Computed values

With PBE+D3(BJ), we obtain for orthorhombic NaGaBr4 (space group Cmcm) a density ρ of 3.433 g/cm³, a mean nearest-neighbour (NN) spacing of 2.463 angstrom, a unit-cell edge length a of 10.30 angstrom, a b lattice parameter of 7.472 angstrom, a unit-cell parameter c of 10.37 angstrom and a ⟨d⟩ from the Ga site to its 4 NNs of 2.360 angstrom.

Calculations on rhombohedral MgIn2As2 (space group R-3m) with DFT (PBE) yield a density ρ of 5.206 g/cm³, a mean nearest-neighbour (NN) spacing of 2.759 angstrom, a unit-cell edge length a of 4.132 angstrom, a unit-cell parameter c of 26.14 angstrom and a ⟨d⟩ from the In site to its 4 NNs of 2.762 angstrom.

Calculations on beta-CdAu with DFT (PBEsol) yield a density ρ of 14.01 g/cm³, a mean nearest-neighbour (NN) spacing of 2.877 angstrom, a unit-cell edge length a of 3.322 angstrom and a ⟨d⟩ from the Cd site to its 8 NNs of 2.877 angstrom. When it is measured, a = 3.312 Å (β, bcc, phase stable above 100 °C). When CdAu (trigonal, P31m) is measured, the density is 14.02 g/cm³ (298 K, X-ray density, X-ray diffraction).

Calculations on W (space group Im-3m) (+0.75% biaxial strain in the (110) plane) with DFT (PBE) yield a density ρ of 18.78 g/cm³, a mean nearest-neighbour (NN) spacing of 2.751 angstrom, a shortest W–neighbor distance in the first coordination shell of 2.751 angstrom, a longest W–neighbour distance in the first coordination sphere of 2.777 angstrom and a strain along the (110) plane normal of -0.652 %. As measured, unstrained W (bcc, Im-3m) has a density of 19.3 g/cm³ (wire).

With DFT-LDA, we obtain for tetragonal NbWFe2Ga4Ge4 (space group I-42m) (remark: not the ground state) a density ρ of 8.665 g/cm³, a mean nearest-neighbour (NN) spacing of 2.505 angstrom, a unit-cell edge length a of 5.556 angstrom, a unit-cell parameter c of 11.89 angstrom and a ⟨d⟩ from the Nb site to its 12 NNs of 2.680 angstrom.

With DFT (PBE), we obtain for trigonal Hg2SbBr (space group P3m1) a density ρ of 7.650 g/cm³, a mean nearest-neighbour (NN) spacing of 2.872 angstrom, a unit-cell edge length a of 4.425 angstrom, a unit-cell parameter c of 7.716 angstrom and a ⟨d⟩ from the Sb site to its 6 NNs of 2.977 angstrom.

With DFT (PBEsol), we obtain for orthorhombic Au2SnS3 (space group Imm2) a density ρ of 7.280 g/cm³, a mean nearest-neighbour (NN) spacing of 2.408 angstrom, a unit-cell edge length a of 4.221 angstrom, a b lattice parameter of 11.75 angstrom, a unit-cell parameter c of 5.601 angstrom and a ⟨d⟩ from the S site to its 4 NNs of 2.489 angstrom.

With DFT (PBEsol), we obtain for beta-tin Ge (space group I4_1/amd) a density ρ of 6.571 g/cm³, a mean nearest-neighbour (NN) spacing of 2.657 angstrom, a unit-cell edge length a of 5.128 angstrom, a unit-cell parameter c of 2.792 angstrom and a minimum distance from Ge to any other atom of 2.657 angstrom. Experiment gives Ge (diamond, Fd-3m) a density of 5.36 g/cm³ (293 K).

With DFT (PBE), we obtain for orthorhombic ordered Ta0.5Nb0.5ZrSi2 (space group Pmmm) a density ρ of 6.973 g/cm³, a mean nearest-neighbour (NN) spacing of 2.647 angstrom, a unit-cell edge length a of 3.739 angstrom, a b lattice parameter of 4.741 angstrom, a unit-cell parameter c of 7.638 angstrom and a ⟨d⟩ from the Ta site to its 4 NNs of 2.620 angstrom.

With r2SCAN meta-GGA, we obtain for cubic ordered W0.5Mo0.5O3 (space group Fm-3m) (+2.4% biaxial strain in the (001) plane) a density ρ of 5.438 g/cm³, a mean nearest-neighbour (NN) spacing of 1.898 angstrom, a shortest Mo–neighbor distance in the first coordination shell of 1.853 angstrom, a longest Mo–neighbour distance in the first coordination sphere of 1.966 angstrom and a strain along the (001) plane normal of -0.324 %.

Calculations on cubic Ba2ZrRuO6 (space group Fm-3m) (-1% biaxial strain in the (001) plane) with DFT (PBE) yield a density ρ of 6.723 g/cm³, a mean nearest-neighbour (NN) spacing of 2.195 angstrom, a shortest Ru–neighbor distance in the first coordination shell of 2.003 angstrom, a longest Ru–neighbour distance in the first coordination sphere of 2.033 angstrom and a strain along the (001) plane normal of 0.595 %.

With DFT (PBE), we obtain for L12 LaPd3 (remark: doubtful) a density ρ of 10.05 g/cm³.